Computed values

1. Ag₃F₄Na in Pmmn: r²SCAN volume per atom 16.1 A^3/atom